Calculated properties

Calculations on Cd3 Hg2 Mg1 Zn2 (Amm2) with r2SCAN, for the best-conducting or the mean polarisation yield an energy of the lowest-lying plasmon mode for the most conducting or the mean polarization of 8.50 eV.

In experiments on HfS2 (phase not stated), the band gap is 1.96 eV (single crystal, 298 K, indirect, E perpendicular to c, optical transmission). With HSE06 hybrid DFT, we obtain for HfS2 (R-3m) a calculated band gap Eg of 1.99 eV.

With r2SCAN meta-GGA, we obtain for Be3 La1 Rh6 Si1 (P-6m2) a magnetization M of 0.00 μB/atom.

Calculations on H1 Rh1 Sc1 (P4/mmm) with DFT (PBEsol) yield a logarithmically averaged phonon energy ħω_log of 23.1 meV and a product λ⟨ω²⟩ of EPC constant and mean square phonon frequency of 705 meV².